DFT results

Crystal, Space group, System, Functional, Remark, Result
bilayer of GaSe-type GaInTe2 (Te-Ga-In-Te from the bottom) in AbbA BccB stacking, -, "stacking sequence read from the bottom up, capital letters denote anions", r2SCAN+rVV10, -, interlayer spacing between the facing atomic planes 3.439 Å; interlayer shear mode of rigid layers 12.1 cm-1; interlayer breathing mode of rigid layers 20.1 cm-1
"fluorinated anatase TiO2(101), with 5.2 terminal F and 5.2 bridging F per nm², after adsorbing 3.4 HF per nm²", -, "reaction HF(g) → HF(surface, split or whole), simulation cell with a 1.16 nm² cross-section parallel to the surface", RPBE//r2SCAN+rVV10, "not checked against measurements; a rebuilt layer, which a real surface needn't reach", mean reaction energy (from zero up to this coverage) -0.50 eV; mean reaction energy (from 1.7 per nm² up to this coverage) -0.58 eV
amorphous In-Zn oxide (In:Zn = 1:3), -, "Zn atom (bonded to 3 O; to 4 O without the defect; 2.25 Å from the defect) at an O vacancy with one H 3.4 Å away (charge -1; as H on metal; the missing O was bonded to 3 In and 1 Zn; the metals nearest to the vacant site are In at 1.7 Å, Zn at 2.0 Å, Zn at 2.2 Å, Zn at 2.7 Å and Zn at 3.0 Å)", r2SCAN meta-GGA, "not checked against measurements; a learned potential made the glass; it may ionize in a larger cell; metals trap two of the electrons, and in HSE06 such forms are almost never as stable as charge +1; without the cell's charged background, about 0.2 eV higher per unit of positive charge; with the core hole its sign may differ", initial-state Zn 1s binding-energy shift (relative to its element's mean in the defect-free film) 1.10 eV; initial-state Zn 1s binding-energy shift (relative to the same atom without the defect) 0.64 eV
buckled-dimer Si₀.₅Ge₀.₅(100)p(2×2) surface without adsorbates, -, "N atom (in C6H18N3Sn; bonded to 2 C and Sn; one of 2 alike) of reacted Sn(NMe2)4 (split into C6H18N3Sn (on Ge and Si) and C2H6N (on Si)), surface concentration Γ = 0.82 nm⁻²", r2SCAN ΔSCF on r2SCAN+rVV10 geometries, not checked against measurements; one random arrangement of the alloy; other products may be lower, core-level N 1s binding-energy shift (relative to N bonded to 2 C and Sn in gaseous Sn(NMe2)4) -0.25 eV; initial-state part of the N 1s shift (relative to N bonded to 2 C and Sn in gaseous Sn(NMe2)4) 1.39 eV; final-state (screening) part of the N 1s shift (relative to N bonded to 2 C and Sn in gaseous Sn(NMe2)4) -1.64 eV
α-Al₂O₃, "R3̄c, #167", "Hf-O pair (Hf_Al–Oᵢ), defect charge of -1", r2SCAN meta-GGA, "such values missed their lab check, which had only other elements", initial-state Al 2p binding-energy shift from the perfect crystal (one atom 2.3 Å from the defect's centre) -0.20 eV; initial-state Al 2p binding-energy shift from the perfect crystal (one atom 2.5 Å from the defect's centre) -0.12 eV; initial-state Al 2p binding-energy shift from the perfect crystal (one atom 2.6 Å from the defect's centre) -0.30 eV; initial-state Al 2p binding-energy shift from the perfect crystal (one atom 4.4 Å from the defect's centre) -0.69 eV
otherwise H-covered Si(001)-2×1, -, "reaction In(CH3)3(g) → In(CH3)2* + CH3* (dissociative adsorption) at the two atoms of one dimer (bare Si and bare Si), 2.36 nm² cell", r2SCAN+rVV10, -, zero-point correction to the adsorption energy before reaction 0.03 eV; zero-point correction to the reaction energy (from the separated reactants to the product) 0.09 eV
α-GaN, -, "F-Mn pair (FN–MnGa), net magnetization 4 μB (q = +2), 5 μB (q = +1)", HSE06 hybrid DFT, -, mass-weighted displacement ΔQ between the charge states (+2/+1) 1.73 amu^½ Å; largest displacement of an atom between the charge states (+2/+1) 0.17 Å
a free-standing (001) film of 4 cation layers cut from polar orthorhombic (Pca21) Hf0.5Zr0.5O2, -, "polar axis c, Hf and Zr in alternate planes, with 2 H2O taken up on each face per 26 Å² cell", r2SCAN+rVV10, not checked against measurements; it may have no barrier to the lower form; only metastable, effective coordination number in cation layer 1 (counted from the polarization's positive face) 6.7; effective coordination number in cation layer 2 (counted from the polarization's positive face) 6.4; effective coordination number in cation layer 3 (counted from the polarization's positive face) 6.4; effective coordination number in cation layer 4 (counted from the polarization's positive face) 6.7